Calculated properties

We ran RPBE//rev-vdW-DF2 on the bond-breaking step CHCHCH* → C₂H₂* + CH* on C54-TiSi₂(131) (a < b < c) terminated in Si/Ti (remark: a much lower path may exist) and found that its intrinsic activation energy of the surface step, from the adsorbed reactant is 1.25 eV. We ran RPBE//rev-vdW-DF2 on bond scission CH₃CH₂OH* → CH₂CH₂OH* + H* on Mo(110) bearing 1.1 coadsorbed toluene per nm² (1.75 nm² cell) and found that its intrinsic activation energy of the surface step, from the adsorbed reactant is 0.98 eV and its reverse activation barrier from the separately adsorbed products is 1.14 eV. We ran RPBE//rev-vdW-DF2 on N₂O(ad) → N₂(ad) + O(ad) on Cp/Ru(0001) (Cp precoverage 1.9 × 10¹⁴ cm⁻²) (1.59 nm² cell) and found that its intrinsic activation energy of the surface step, from the adsorbed reactant is 0.15 eV, its reverse activation barrier from the separately adsorbed products is 2.87 eV and its transition-state energy referenced to the vapor-phase reactant is -0.18 eV. We ran r²SCAN+rVV10//rev-vdW-DF2 on the elementary step SiH₂Br* → SiH₂* + Br* on the Si-terminated (210) surface of HfSi (cell with b < c < a) (remark: the same calculation in rev-vdW-DF2 missed its lab check) and found that its intrinsic activation energy of the surface step, from the adsorbed reactant is 0.33 eV. We ran optB88-vdW//rev-vdW-DF2 on Al(CH₃CH(CH₂)CH₃)3F* → Al(CH₃CH(CH₂)CH₃)2F* + CH₃CH(CH₂)CH₃* on the Al-terminated D0₂₃ ZrAl₃(110) surface (remark: the same calculation in rev-vdW-DF2 missed its lab check) and found that its intrinsic activation energy of the surface step, from the adsorbed reactant is 0.66 eV. We ran optB88-vdW//rev-vdW-DF2 on the reaction Ni(CH3CH(CH2)CH3)Cl* → NiCl* + CH3CH(CH2)CH3* on Al-terminated Ni2Al3(10-11) (remark: the same calculation in rev-vdW-DF2 missed its lab check) and found that its intrinsic activation energy of the surface step, from the adsorbed reactant is 0.20 eV. We ran rev-vdW-DF2 on the reaction CHCHCCO* → CHCHC* + CO* on Rh(100) (remark: this method missed its lab check) and found that its intrinsic activation energy of the surface step, from the adsorbed reactant is 0.55 eV. When the reaction Co(tmeda)* → Co(CH3N(CH2)CH2CH2N(CH3)CH3)* + H* on Co/Si-terminated CoSi2(110) (tmeda: tetramethylethylenediamine) is calculated with rev-vdW-DF2 (remark: this method missed its lab check), the intrinsic activation energy of the surface step, from the adsorbed reactant is 1.18 eV.